According to RPBE//r²SCAN+rVV10, the reaction Ga(C2H5)* + F* + Zn(C2H5)2(g) → Ga(C2H5)2* + ZnF(C2H5)(g) at a top Ga atom (originally bonded to 6 F) on hexacoordinate site on the (01-12) face of GaF3 (2.01 nm² slab cell) (remark: not checked against measurements; a state may be metastable) has a ΔE_uptake of the ligand of 0.12 eV.

At the RPBE//r²SCAN+rVV10 level, the reaction ZrBr3* + F* + HBr(g) → ZrBr4* + HF(g) at a top Zr atom (originally bonded to 6 F; already out on the surface, 6.4 Å from its lattice site) on F-covered monoclinic ZrO2(-111), 18.0 F atoms/nm² (1.33 nm² supercell with the surface rebuilt) (remark: not checked against measurements; a state may be metastable; the surface has many rebuilt forms, and lower ones may exist; the surface is metastable, as it has a lower form) shows a ΔE_uptake of the ligand of 0.66 eV.

At the r²SCAN+rVV10 level, the reaction Al* + F* + Htfac(g) → Al(tfac)* + HF(g) (tfac = trifluoroacetylacetonate) at a top Al atom (originally bonded to 6 F) on 6-coordinate surface site on α-AlF3(01-12) (1.92 nm² slab cell) (remark: not checked against measurements) shows a ΔE_uptake of the ligand of -1.47 eV.